AM05 predicts that LaYZnAl [#44] has a density of states within about 0.4 eV of the Fermi level of 0.794 states/eV per atom.
SevenNet-l3i5 (machine-learned potential) predicts that MnCo2InGa2 [#139] has a shear modulus (Hill average) of 37.58 GPa, a Young's modulus (Hill average) of 100.1 GPa, a highest zone-centre vibration of the computed cell of 243.9 cm⁻¹, an energy of mixing from MnCo2Ga3 and MnCo2In3 in the P4/mmm structure of 31.06 meV/atom, a Poisson's ratio (Hill average) of 0.332 and a longitudinal speed of sound in a polycrystal of 4.199 km/s.
PET-MAD-S 1.6 (machine-learned potential) predicts that BaCaF2 [R-3m] has a formation energy of -3.12 eV/atom.
vdW-DF-cx predicts that SrLaAsS [#160] has a bulk modulus of 59 GPa.
r2SCAN meta-GGA predicts that GaAlBAs3 [#156] ((0001) plane strained biaxially by +3%) has a lattice constant a of 3.922 Å, a lattice constant c of 9.355 Å, a density of 4.427 g/cm³, a mean distance to the nearest neighbour of 2.298 Å, a shortest distance from As to its first shell of neighbours of 2.078 Å and a longest distance from As to its first shell of neighbours of 2.445 Å.
HLE16 predicts that CdAl2Te4 [#111] (in the ZnAl2Te4 lattice) has a calculated band gap of 2.07 eV.
LAK gives RuCuIn [P4/nmm] a calculated band gap of 0.00 eV.
rVV10 gives HfRh2Zn [#225] (in the HfAu2Zn lattice) a calculated band gap of 0.00 eV.